Simulation summary

At the r²SCAN+D3(BJ) level, As₂CdIn₂P₂Sn [Fmm2] (remark: doubtful: it includes the strain energy of another functional's geometry) shows an E_mix (ref. CdIn₂SnAs₄ and CdIn₂SnP₄, both I4̄2m) of 4.719 meV/atom.